DFT results

| crystal | symmetry | functional | result |
|---|---|---|---|
| MnW4 | I4/m, #87 | r2SCAN meta-GGA | average partial charge on tungsten by Bader partitioning -0.06 e; average partial charge on manganese by Bader partitioning 0.26 e |
| VCaTlBr6 | C2/c, #15 | r2SCAN+U+rVV10 | average partial charge on thallium by Bader partitioning 0.73 e; average partial charge on calcium by Bader partitioning 1.56 e; average partial charge on vanadium by Bader partitioning 1.65 e; average partial charge on bromine by Bader partitioning -0.66 e |
| La7Rh3 | P63mc | r2SCAN meta-GGA | average partial charge on lanthanum by Bader partitioning 0.80 e; average partial charge on rhodium by Bader partitioning -1.87 e |
| C11H16BrClNOPt | P-1, #2 | r2SCAN+rVV10 | average partial charge on nitrogen by Bader partitioning -1.27 e; average partial charge on hydrogen by Bader partitioning 0.04 e; average partial charge on platinum by Bader partitioning 0.46 e; average partial charge on carbon by Bader partitioning 0.18 e; average partial charge on oxygen by Bader partitioning -1.13 e; average partial charge on bromine by Bader partitioning -0.04 e |
| AlCuY2 | Fm-3m, #225 | r2SCAN meta-GGA | average partial charge on yttrium by Bader partitioning 1.48 e; average partial charge on copper by Bader partitioning -1.25 e; average partial charge on aluminum by Bader partitioning -1.72 e |
| In3Au10Ca4 | Cmce, #64 | r2SCAN meta-GGA | average partial charge on calcium by Bader partitioning 1.44 e; average partial charge on gold by Bader partitioning -0.77 e; average partial charge on indium by Bader partitioning 0.64 e |
| Ag2ZrCs2Po4 | C222, #21 | r2SCAN+rVV10 | average partial charge on cesium by Bader partitioning 0.76 e; average partial charge on zirconium by Bader partitioning 1.59 e; average partial charge on silver by Bader partitioning -0.05 e; average partial charge on polonium by Bader partitioning -0.75 e |
| Pd3BaAs | P4/nmm, #129 | r2SCAN meta-GGA | average partial charge on barium by Bader partitioning 1.32 e; average partial charge on palladium by Bader partitioning -0.33 e; average partial charge on arsenic by Bader partitioning -0.32 e |
| Ba4PdO | Cmcm | r2SCAN meta-GGA | average partial charge on barium by Bader partitioning 0.78 e; average partial charge on palladium by Bader partitioning -1.63 e; average partial charge on oxygen by Bader partitioning -1.49 e |
| PdSi4P4 | P1, #1 | r2SCAN meta-GGA | average partial charge on palladium by Bader partitioning -0.50 e; average partial charge on silicon by Bader partitioning 1.64 e; average partial charge on phosphorus by Bader partitioning -1.51 e |
| Dy2O3 | R-3c, #167 | r2SCAN meta-GGA | average partial charge on dysprosium by Bader partitioning 2.16 e; average partial charge on oxygen by Bader partitioning -1.44 e |
| bulk Janus 2H-MoSeS | - | r2SCAN+rVV10 | average partial charge on molybdenum by Bader partitioning 1.19 e; average partial charge on selenium by Bader partitioning -0.49 e; average partial charge on sulfur by Bader partitioning -0.70 e |
| Al2Au4MgSr | R-3m, #166 | r2SCAN meta-GGA | average partial charge on strontium by Bader partitioning 1.44 e; average partial charge on magnesium by Bader partitioning 1.63 e; average partial charge on gold by Bader partitioning -1.55 e; average partial charge on aluminum by Bader partitioning 1.57 e |
| KO2 | C2/c | r2SCAN meta-GGA | average partial charge on potassium by Bader partitioning 0.88 e; average partial charge on oxygen by Bader partitioning -0.44 e |
| C8H8N2O2S4Zn | P-1, #2 | r2SCAN+rVV10 | average partial charge on nitrogen by Bader partitioning -0.71 e; average partial charge on hydrogen by Bader partitioning 0.08 e; average partial charge on zinc by Bader partitioning 1.11 e; average partial charge on carbon by Bader partitioning 0.06 e; average partial charge on oxygen by Bader partitioning -0.69 e; average partial charge on sulfur by Bader partitioning 0.14 e |
| LaSr3B24 | Cmmm, #65 | r2SCAN meta-GGA | average partial charge on strontium by Bader partitioning 1.52 e; average partial charge on lanthanum by Bader partitioning 1.86 e; average partial charge on boron by Bader partitioning -0.27 e |
| GaZnAg2Sc4 | R-3m, #166 | r2SCAN meta-GGA | average partial charge on scandium by Bader partitioning 1.51 e; average partial charge on silver by Bader partitioning -1.53 e; average partial charge on zinc by Bader partitioning -1.35 e; average partial charge on gallium by Bader partitioning -1.61 e |
| Pt4Rh2Mo | C2/m, #12 | r2SCAN meta-GGA | average partial charge on molybdenum by Bader partitioning 1.21 e; average partial charge on rhodium by Bader partitioning -0.06 e; average partial charge on platinum by Bader partitioning -0.27 e |
| Ta6Ru5Pt | Immm | r2SCAN meta-GGA | average partial charge on tantalum by Bader partitioning 1.19 e; average partial charge on ruthenium by Bader partitioning -1.13 e; average partial charge on platinum by Bader partitioning -1.51 e |
| IrSr4Cl3 | P2/c, #13 | r2SCAN+rVV10 | average partial charge on strontium by Bader partitioning 1.36 e; average partial charge on iridium by Bader partitioning -2.65 e; average partial charge on chlorine by Bader partitioning -0.93 e |
| RhGaO3 | R-3, #148 | r2SCAN meta-GGA | average partial charge on gallium by Bader partitioning 1.98 e; average partial charge on rhodium by Bader partitioning 1.38 e; average partial charge on oxygen by Bader partitioning -1.12 e |
| InPtTi4 | C2/m, #12 | r2SCAN meta-GGA | average partial charge on titanium by Bader partitioning 0.73 e; average partial charge on platinum by Bader partitioning -1.99 e; average partial charge on indium by Bader partitioning -0.94 e |
| PrP | Fm-3m | r2SCAN+rVV10 | average partial charge on praseodymium by Bader partitioning 1.72 e; average partial charge on phosphorus by Bader partitioning -1.72 e |
| YHI2 | R3m | r2SCAN+rVV10 | average partial charge on yttrium by Bader partitioning 1.92 e; average partial charge on hydrogen by Bader partitioning -0.66 e; average partial charge on iodine by Bader partitioning -0.63 e |
| C14H12N2O10Zn | P21/c | r2SCAN+rVV10 | average partial charge on nitrogen by Bader partitioning -1.33 e; average partial charge on hydrogen by Bader partitioning 0.38 e; average partial charge on zinc by Bader partitioning 1.38 e; average partial charge on carbon by Bader partitioning 0.65 e; average partial charge on oxygen by Bader partitioning -1.25 e |
| PdCuZn | P21/m | r2SCAN meta-GGA | average partial charge on palladium by Bader partitioning -0.47 e; average partial charge on copper by Bader partitioning 0.08 e; average partial charge on zinc by Bader partitioning 0.38 e |
| Pd2Hf2Mg | P4/mbm, #127 | r2SCAN meta-GGA | average partial charge on magnesium by Bader partitioning 1.44 e; average partial charge on hafnium by Bader partitioning 1.43 e; average partial charge on palladium by Bader partitioning -2.15 e |
| MnFe3P2 | Pmc21 | r2SCAN meta-GGA | average partial charge on manganese by Bader partitioning 0.86 e; average partial charge on iron by Bader partitioning 0.31 e; average partial charge on phosphorus by Bader partitioning -0.89 e |
| Na6OCl4 | R-3c | r2SCAN meta-GGA | average partial charge on sodium by Bader partitioning 0.87 e; average partial charge on oxygen by Bader partitioning -1.61 e; average partial charge on chlorine by Bader partitioning -0.90 e |
| C12H12Cu2O4S4 | P21/c, #14 | r2SCAN+rVV10 | average partial charge on copper by Bader partitioning 0.68 e; average partial charge on hydrogen by Bader partitioning 0.08 e; average partial charge on carbon by Bader partitioning 0.21 e; average partial charge on oxygen by Bader partitioning -1.26 e; average partial charge on sulfur by Bader partitioning 0.04 e |
| In5Co2Y | Immm, #71 | r2SCAN meta-GGA | average partial charge on yttrium by Bader partitioning 1.68 e; average partial charge on cobalt by Bader partitioning -0.60 e; average partial charge on indium by Bader partitioning -0.09 e |
| Hf2Mg2Sc3 | Cmmm, #65 | r2SCAN meta-GGA | average partial charge on scandium by Bader partitioning 0.86 e; average partial charge on magnesium by Bader partitioning -0.10 e; average partial charge on hafnium by Bader partitioning -1.20 e |